Calculated properties

Au7Sb3 in C2/m / HSE06 (remark: doubtful: it includes the strain energy of another functional's geometry) / E_f 0.06 eV atom⁻¹
Zr4GaPN2 in No. 187, neutral vacant phosphorus site (VP), 32-site supercell / PBEsol / electronic density of states near the Fermi level (within about 0.4 eV) 0.353 states/eV per atom